First-principles data

Within r2SCAN+U, Mn3OF5 (P-1) is found to have a computed band gap in the semiconducting spin channel of 5.31 eV. Within r2SCAN, Cs9Tl4O3 (I23) is found to have a computed band gap in the semiconducting spin channel of 0.46 eV. Li2Ba2TcO6 (R-3m) was studied in r2SCAN, where its computed band gap in the semiconducting spin channel equals 2.04 eV. 3R-AgNiO2 (R-3m) was studied in r2SCAN+U, where its computed band gap in the semiconducting spin channel equals 2.39 eV. Within r2SCAN, CsRbAgF4 (Cmcm) is found to have a computed band gap in the semiconducting spin channel of 3.93 eV. Am5Ru2O12 (C2/m) was studied in r2SCAN, where its computed band gap in the semiconducting spin channel equals 2.17 eV. Within r2SCAN+rVV10, ordered PuBr1.5Cl0.5 (C2/m) is found to have a computed band gap in the semiconducting spin channel of 5.26 eV. Ba6AuIn2N (P21/c) was studied in r2SCAN, where its computed band gap in the semiconducting spin channel equals 0.23 eV. Mn2O3F (C2) was studied in r2SCAN+U, where its computed band gap in the semiconducting spin channel equals 2.81 eV. BiPaV2O8 (I-4m2) was studied in r2SCAN, where its computed band gap in the semiconducting spin channel equals 3.05 eV. Ce2AgO2S2 (P-3m1) was studied in r2SCAN, where its computed band gap in the semiconducting spin channel equals 2.10 eV. MgMnCr2Se6 (R3) was studied in r2SCAN, where its computed band gap in the semiconducting spin channel equals 1.24 eV. Th4AmO10 (I4/mmm) was studied in r2SCAN, where its computed band gap in the semiconducting spin channel equals 3.66 eV. Within r2SCAN, Eu2V2O7 (C2/m) is found to have a computed band gap in the semiconducting spin channel of 4.06 eV. Within r2SCAN, Yb2FeS4 (Fd-3m) is found to have a computed band gap in the semiconducting spin channel of 1.40 eV. Cs3KHg2F9 (P-3m1) was studied in r2SCAN, where its computed band gap in the semiconducting spin channel equals 3.19 eV. Within r2SCAN+U, CoCrTeO6 (P-31c) is found to have a computed band gap in the semiconducting spin channel of 2.69 eV. Na4LiPa3Se8 (R-3m) was studied in r2SCAN+rVV10, where its computed band gap in the semiconducting spin channel equals 2.56 eV. Cu3AmS3 (P-31m) was studied in r2SCAN, where its computed band gap in the semiconducting spin channel equals 2.07 eV. CsNp2Se6 (C2/m) was studied in r2SCAN+rVV10, where its computed band gap in the semiconducting spin channel equals 1.59 eV. Rb2AgCl2F2 (I4/mmm) was studied in r2SCAN, where its computed band gap in the semiconducting spin channel equals 4.52 eV. Within r2SCAN, K3NpV2S6 (C2/m) is found to have a computed band gap in the semiconducting spin channel of 2.87 eV. CaZrRuO6 (P-31c) was studied in r2SCAN, where its computed band gap in the semiconducting spin channel equals 1.59 eV. Within r2SCAN, U2PN2 (P-3m1) is found to have a computed band gap in the semiconducting spin channel of 1.50 eV.